Computed values

When the reaction (CH3)3CNH2* → CH3C(CH2)(CH3)NH2* + H* on Ru(0001) precovered with 0.6 cymene per nm² (1.59 nm² cell, cymene: p-cymene) is calculated with harmonic transition-state theory on RPBE//rev-vdW-DF2 (remark: any barrier to entering the layer is left out; may be too fast, as any rise to the separated fragments isn't counted), the log10(reaction probability per collision from the gas) at 300 °C, site blocking by the layer ignored is -11.1.
We ran harmonic transition-state theory on RPBE//rev-vdW-DF2 on the reaction MoO2(acac)2* → MoO(acac)2* + O* on Mo(110) precovered with 4.6 H per nm² (1.75 nm² cell, acac: acetylacetonate) (remark: may be too fast, as any rise to the separated fragments isn't counted) and found that its log10(reaction probability per collision from the gas) at 300 °C, site blocking by the layer ignored is 0.0.